According to r2SCAN, interstitial N in monoclinic HfO2 (P21/c) (net spin 1 μB at charge 0 and 0 μB at charge -1) (remark: the host also self-traps holes; from an extrapolated curve; such barriers missed their lab check, and real ones can be far lower) has a classical hole capture barrier at charge -1 from the configuration coordinate diagram of 0.08 eV.
According to DD-r2SCAN, S substituting for O (SO) in GaInO4Zn (P2/m) (cation-ordered cell, O site with 3 In + 1 Zn neighbours and average bond length 2.12 Å, M = 0 μB at charge +4, M = 1 μB at charge +3) (remark: it has rearranged away from the named sites; one charge is never the lowest (negative U); an unsure charge correction; such barriers missed their lab check, and real ones can be far lower) has a classical hole capture barrier at charge +3 from the configuration coordinate diagram of 0.02 eV.
According to r2SCAN, Ga on Si's site next to interstitial H in alpha-quartz SiO2 (P3221) (net spin 1 μB at charge +1 and 0 μB at charge 0) (remark: one charge would lose its carrier to a band; depends on the cell's size; such barriers missed their lab check, and real ones can be far lower) has a classical hole capture barrier at charge 0 from the configuration coordinate diagram of 0.20 eV.